DFT results

The (001) surface of LaRhSi2 (Cmcm) (4.2 Å film) was studied in rev-vdW-DF2 (remark: doubtful: it includes the strain energy of another functional's geometry), where its surface energy equals 1.48 J/m2.

ZnBeTe₂(010) (Cm) (4.1 Å thin film) was studied in HSE06, where its surface energy equals 0.25 J/m2.

Within r²SCAN+rVV10, D019 PtCo₃(0001) (P6₃/mmc) (6.1 Å thin film) is found to have a surface energy of 2.39 J/m2.

The (11-20) surface of CaPtGa (P-6m2) (10.7 Å film) was studied in r2SCAN, where its surface energy equals 1.12 J/m2.

Zn₂AgPd₈(001) (Immm) (11.9 Å thin film) was studied in optB88-vdW (remark: doubtful: it includes the strain energy of another functional's geometry), where its surface energy equals 1.62 J/m2.

AlCoTa₄(110) (P4/mcc) (8.8 Å thin film) was studied in r2SCAN, where its surface energy equals 2.98 J/m2.

CuNi₄(110) (I4/m) (11.7 Å thin film) was studied in BEEF-vdW (remark: doubtful: it includes the strain energy of another functional's geometry), where its surface energy equals 2.33 J/m2.

Zr₂SbP(11-20) (P6₃/mmc) (5.7 Å thin film) was studied in BEEF-vdW (remark: doubtful: it includes the strain energy of another functional's geometry), where its surface energy equals 1.52 J/m2.

SrBa₃(100) (C2/m) (15.3 Å thin film) was studied in PET-MAD-S 1.6 (machine-learned potential), where its surface energy equals 0.31 J/m2.

Within PBEsol, NiCs₂Cl₅(100) (I4mm) (14.4 Å thin film) is found to have a surface energy of 0.12 J/m2.

PdRb₂F₃Br(110) (Amm2) (5.4 Å thin film) was studied in SevenNet-0 (machine-learned potential) (remark: doubtful: the cells may differ in a second way, such as a distortion that only some of them made, so their differences needn't come from the stated change), where its surface energy equals 0.22 J/m2.

Pd₄IrMg₅(110) (P4/mmm) (9.0 Å thin film) was studied in PET-OMAD-S (machine-learned potential), where its surface energy equals 1.31 J/m2.